Computed values

Calculations on InAgSTe (space group I2_12_12_1, no. 24) with DFT-PBEsol (remark: doubtful: the gap is so narrow that the bands may be crossed or inverted) yield a calculated band gap of 0.14 eV.